| Formula | Symmetry | Theory | Result |
|---|---|---|---|
| cubic perovskite GaLaO3 | - | DFT (r2SCAN) | electron density of states mass 1.0 m_e; effective density of conduction states at 300 K 2.6e+19 per cm³; distance to the next conduction band 0.00 eV; hole mass 1.6 m_e; hole density of states mass 12 m_e; effective density of valence states at 300 K 1e+21 per cm³ |
| NaNiO6WYb | P21 | r2SCAN+U | electron density of states mass 33 m_e; effective density of conduction states at 300 K 4.8e+21 per cm³; distance to the next conduction band of its spin 0.00 eV; hole mass 6.9 m_e; hole density of states mass 6.1 m_e; effective density of valence states at 300 K 3.8e+20 per cm³ |
| CoK5O2Po | P4/mmm | r2SCAN+rVV10 | electron density of states mass 1.4 m_e; effective density of conduction states at 300 K 4e+19 per cm³; distance to the next conduction band of its spin 0.00 eV; hole mass 23 m_e; hole density of states mass 11 m_e; effective density of valence states at 300 K 9.3e+20 per cm³ |
| C7H7NO2S | P21/c | r2SCAN+rVV10 | electron density of states mass 22 m_e; effective density of conduction states at 300 K 2.6e+21 per cm³; distance to the next conduction band 0.00 eV; hole mass 14 m_e; hole density of states mass 11 m_e; effective density of valence states at 300 K 9.3e+20 per cm³ |